Simulation summary

Calculations on the (331) surface of FeRhPd6 [Fm-3m] with r²SCAN yield a surface energy of 1.85 J/m².
Calculations on a (010)-oriented surface of triphosphorus pentanitride [Pna2_1] with r²SCAN yield a surface energy of 1.21 J/m².
Calculations on a (100)-oriented surface of sodium metasilicate [Cmc2_1] with r²SCAN yield a surface energy of 0.48 J/m².
Calculations on a (010)-oriented surface of B3AsP2 [Imm2] with r2SCAN+rVV10 yield a surface energy of 2.04 J/m².
With r²SCAN, we obtain for a (211)-oriented surface of GaV2Nb [P4_2/mmc] a surface energy of 2.10 J/m².
With r²SCAN, we obtain for a (111)-oriented surface of HgLiNaO2 [P4/nmm] a surface energy of 0.49 J/m².
With r2SCAN+U, we obtain for the (130) surface of MnO2 [I4/m] (remark: may be polar) a surface energy of 1.19 J/m².
Calculations on the (010) surface of Cs2Se2O7 [P1] with r²SCAN yield a surface energy of 0.12 J/m².
Calculations on a (211)-oriented surface of PtMgCa4Si2 [I4/mcm] with r²SCAN yield a surface energy of 0.81 J/m².
With r²SCAN, we obtain for a (013)-oriented surface of BeFeSi [Pnma] (spin polarization neglected) a surface energy of 2.63 J/m².
Calculations on a (0001)-oriented surface of PdFe4Re3 [P-6m2] with r²SCAN yield a surface energy of 2.43 J/m².
Calculations on the (101) surface of Cu3BeTe4 [I-42m] with r2SCAN+rVV10 yield a surface energy of 0.56 J/m².
With r²SCAN, we obtain for a (110)-oriented surface of tetragonal silver thiogallate a surface energy of 0.46 J/m².
Calculations on a (221)-oriented surface of Bi3SnIn5 [P-43m] with r2SCAN+rVV10 yield a surface energy of 0.50 J/m².
Calculations on a (0001)-oriented surface of Sn4Ba3Ge2 [P-3m1] with r²SCAN yield a surface energy of 0.71 J/m².
Calculations on a (10-10)-oriented surface of Ni2Y [P6_3/mmc] (spin polarization neglected) with r²SCAN yield a surface energy of 1.43 J/m².